Computed values

formula	method	remark	result
WF$_4$(OH)⁺ formation from gas-phase WF$_5$(OH) (e⁻ + WF$_5$(OH) → WF$_4$(OH)⁺ + F + 2e⁻)	r2SCAN-D4//ωB97X-D3(BJ)	not checked against measurements	thermochemical threshold energy at 0 K 13.35 eV
gas-phase reaction SiClF3 → SiF3 + Cl	ωB97M-V//PBE0-D3(BJ) in PySCF	-	reaction enthalpy at 298 K 498.0 kJ/mol